DFT results

Within r2SCAN, orthorhombic CN2V3W in Imm2 ((010) plane strained biaxially by +1.2%) is found to have a distance from nitrogen to the furthest atom in its first coordination sphere of 2.146 angstrom and a strain along the (010) plane normal of -0.421 %. A two-dimensional (2D) nanosheet of Br3In was studied in HSE06, where its electron affinity χ equals 3.96 eV. Within rMS-RPBEl, orthorhombic Sn2V in Fddd is found to have an average DOS within approximately ±0.4 eV of the Fermi level of 0.659 states/eV per atom. ScFeC2 in Amm2 was studied in PBEsol, where its volume equals 10.3 Å^3/atom. Within LDA, Rh3Zn2Sb in P-3m1 is found to have an average DOS within approximately ±0.2 eV of the Fermi level of 0.547 states/eV per atom. cubic Al2AuPd in Fm-3m was studied in HSE06, where its average DOS within approximately ±0.4 eV of the Fermi level equals 0.174 states/eV per atom. rhombohedral As2PbSn in R3m was studied in BEEF-vdW, where its volume equals 27.2 Å^3/atom. Within HSE06, monoclinic In2Ru8Sc5Zr in P2/m is found to have an E_f of -0.63 eV per atom. Within EAM (force field), orthorhombic CoNi6Pd5 in Pmm2 is found to have a bulk modulus B_0 of 152 GPa. MnFeCo3Pd3 in P4mm was studied in optB88-vdW, where its average DOS within approximately ±0.2 eV of the Fermi level equals 0.981 states/eV per atom, its electron spin polarization in an energy window around E_F equals -35.53 % and its maximum local spin moment equals 3.203 μB. Sr4Ag3Ga in Pmm2 (on the lattice of Sr4Zn3Ga) was studied in r2SCAN, where its average DOS within approximately ±0.2 eV of the Fermi level equals 0.731 states/eV per atom. Within rVV10, Hf3Ti2S5Se5 in Cm is found to have an average DOS within approximately ±0.4 eV of the Fermi level of 0.258 states/eV per atom. rhombohedral Se3Zr2 in R-3 was studied in rVV10, where its average DOS within approximately ±0.2 eV of the Fermi level equals 0.471 states/eV per atom. Within optB88-vdW, hexagonal AuBiC2Ta4 in P-6m2 is found to have an average DOS within approximately ±0.2 eV of the Fermi level of 0.356 states/eV per atom. monoclinic NbO8ScTaY in P2 ([100] axis strained uniaxially by +2%) was studied in r2SCAN, where its calculated minimum direct energy gap equals 4.330 eV. trigonal Co5Ni3Pt2 in P3m1 (P = 5 GPa) was studied in SevenNet-0 (machine-learned potential), where its volume equals 11.8 Å^3/atom. monoclinic CaCoO8S2 in C2/m ([100] axis strained uniaxially by -1%) was studied in MACE-MPA-0 (machine-learned potential), where its strain energy equals 0.292 meV/atom and its uniaxial normal stress (compression negative) equals -0.709 GPa. hexagonal Mn3Si in P6_3/mmc (magnetic moments in a 120° arrangement) was studied in HSE06, where its total magnetic moment per atom equals 0.00 Bohr magnetons per atom. Within MACE-MPA-0 (machine-learned potential), orthorhombic AgNiRhRu3 in Amm2 is found to have a frequency of the lowest Γ-point optical mode (negative values denote imaginary frequencies) of -62.21 cm^-1. monoclinic Cu4SnTe6Zr in Cm was studied in MACE-MPA-0 (machine-learned potential), where its volume equals 29.5 Å^3/atom. monoclinic O10SSeSn2 in C2 was studied in r2SCAN, where its volume equals 13.8 Å^3/atom. Within r2SCAN-L, YGa3 in Pm-3m is found to have an average DOS within approximately ±0.4 eV of the Fermi level of 0.394 states/eV per atom. monoclinic ordered Hf0.625Zr0.375N in P2/m was studied in PBEsol, where its volume equals 11.5 Å^3/atom. Within r2SCAN+D3(BJ), tetragonal Ag4F2Se in I4/mmm is found to have a m_e* of 0.41 m_0. Within MACE-MPA-0 (machine-learned potential), CdHg3MgSe5 in C2221 is found to have a bulk modulus B_0 of 39 GPa. tetragonal As2NiSrV in I-4m2 was studied in PBEsol+DMFT, where its calculated VBM–CBM gap equals 0.00 eV. trigonal Se5TeTi2Zr in P3m1 ((0001) plane strained biaxially by -3%) was studied in r2SCAN+rVV10, where its average DOS within approximately ±0.2 eV of the Fermi level equals 0.253 states/eV per atom, its strain energy equals 18.57 meV/atom and its half-trace of the in-plane stress tensor (compression negative) equals -4.016 GPa. Within HSE06, Hf2GaC in R3m (at 2 GPa) is found to have an average v_F of 7.591 10⁵ m/s. tetragonal ordered Cd0.2Zn0.8O in I4/mmm ((001) plane strained biaxially by +1%) was studied in PBEsol, where its strain energy equals 1.247 meV/atom and its half-trace of the in-plane stress tensor (compression negative) equals 1.967 GPa. rhombohedral Cr4Mo in R-3m was studied in LDA (remark: doubtful: it includes the strain energy of another functional's geometry), where its E_f equals 0.09 eV per atom. Within optB88-vdW, monoclinic Ge2PbTe4Tl2 in C2/m is found to have a calculated VBM–CBM gap of 0.34 eV. trigonal AlCuO8W2 in P-3m1 was studied in r2SCAN, where its E_f equals -2.19 eV per atom.